DFT results

| formula | space group | system | functional | remark | result |
|---|---|---|---|---|---|
| PdSi | Pnma | stoichiometric crystal | r2SCAN + transition-state theory with r2SCAN vibrations | this method missed its lab check on diffusion in compounds; a lower path may exist | Arrhenius activation energy of the b-axis net-transport diffusion coefficient (not the tracer one) of Pd at 300 °C 2.34 eV; log₁₀(Db / cm² s⁻¹) for net Pd transport at 100 °C (non-tracer) -33.2; log₁₀(Db / cm² s⁻¹) for net Pd transport at 300 °C (non-tracer) -22.2; log₁₀(Db / cm² s⁻¹) for net Pd transport at 400 °C (non-tracer) -19.1; Arrhenius prefactor for net Pd transport diffusivity (not tracer diffusivity) along b 0.03 cm²/s; activation volume of the non-tracer, net-transport diffusivity of Pd in the [010] direction 0.93 atomic volumes |
| Pd2Si | P-62m | stoichiometric crystal | PBEsol + transition-state theory with r2SCAN vibrations | the same calculation in r2SCAN missed its lab check on diffusion in compounds; the crystal distorts easily, so it may depend on the cell; a lower path may exist | in-plane (basal) diffusion activation energy Q of Pd at 300 °C (net atomic transport, not tracer) 1.07 eV |